{"formula": "monoclinic VO2", "sg": "Cc, No. 9", "xc": "r2SCAN+U", "magnetic polarization J [T]": 0.34}
{"formula": "trigonal VAlInCl6", "sg": "P-31c, No. 163", "xc": "r2SCAN+U+rVV10", "electron effective mass mn* (density of states) [m_0]": 2.7, "effective density of states in the conduction band at room temperature [per cm³]": 1.1e+20, "energy of the next same-spin conduction band above the lowest conduction band [eV]": 0.00, "effective mass of holes [m_0]": 16, "valence-band density-of-states effective mass [m_0]": 11, "NV (300 K) [per cm³]": 9.7e+20}
{"formula": "monoclinic RuYbCa2O6", "sg": "P2_1/c, No. 14", "xc": "r2SCAN", "E_f [eV per atom]": -2.64}
{"formula": "rhombohedral ZrVP3O12", "sg": "R3c, No. 161", "xc": "r2SCAN", "ΔE(VB1–VB2) [eV]": 0.00}
{"formula": "CaScIO6", "sg": "P-31c", "xc": "r2SCAN", "electron effective mass m* [m_0]": 0.94}
{"formula": "monoclinic Ga4Cu2Ti3", "sg": "C2/m, No. 12", "xc": "r2SCAN", "CIELAB lightness L*": 71, "redness (a*)": 4, "b* value": 3, "chroma C*": 5}
{"formula": "trigonal BiYO2S", "sg": "P3m1, No. 156", "xc": "r2SCAN", "computed smallest same-k valence-to-conduction gap with SOC [eV]": 2.52}
{"formula": "Nb3Mo2Rh", "sg": "Cmmm", "xc": "r2SCAN", "mean Nb Bader volume [Å^3]": 14.5, "mean Mo Bader volume [Å^3]": 17.8, "mean Rh Bader volume [Å^3]": 19.5}
{"formula": "orthorhombic IrTi2", "sg": "Cmcm, No. 63", "case": "193Ir Mössbauer spectrum", "xc": "r2SCAN", "δIS (Ir, rel. to Ir metal) [mm/s]": 1.53}
{"formula": "Cs4Au7Sn2", "sg": "R-3m", "xc": "r2SCAN", "maximum ρλ over the transport axes [×10⁻¹⁶ Ω m²]": 68.8}
{"formula": "monoclinic Ca2Ba", "sg": "C2/m, No. 12", "xc": "r2SCAN", "magnetic polarization J [T]": 0.007, "spin polarization ratio at the Fermi level [%]": -7}
{"formula": "orthorhombic SnIn5Mg6", "sg": "Immm, No. 71", "xc": "r2SCAN", "average net Bader charge per Mg atom [e]": 1.43, "average net Bader charge per In atom [e]": -1.38, "average net Bader charge per Sn atom [e]": -1.68}
{"formula": "Yb", "sg": "Im-3m", "xc": "r2SCAN", "elastic stiffness constant C11 [GPa]": 32.1, "elastic stiffness constant C12 [GPa]": 16.6, "elastic stiffness constant C44 [GPa]": 27.5}
{"formula": "orthorhombic Sn5La2", "sg": "Cmmm, No. 65", "xc": "r2SCAN", "occupation n_5d per La atom": 2.3, "occupied La 5d band center relative to the Fermi level [eV]": -2.54, "occupation n_4f per La atom": 0.2, "occupied La 4f band center relative to the Fermi level [eV]": -1.24, "occupation n_5s per Sn atom": 1.5, "occupied Sn 5s band center relative to the Fermi level [eV]": -7.01}
{"formula": "KNa2CeCl8", "sg": "P2/m", "xc": "HSE06", "computed direct band gap [eV]": 1.82}
{"formula": "hexagonal Pd2Ni12Ge7", "sg": "P-6, No. 174", "xc": "r2SCAN", "occupation n_3d per Ni atom": 8.9, "occupied Ni 3d band center relative to the Fermi level [eV]": -1.96, "occupation n_4d per Pd atom": 9.3, "occupied Pd 4d band center relative to the Fermi level [eV]": -3.22, "occupation n_4s per Ge atom": 1.5, "occupied Ge 4s band center relative to the Fermi level [eV]": -9.76}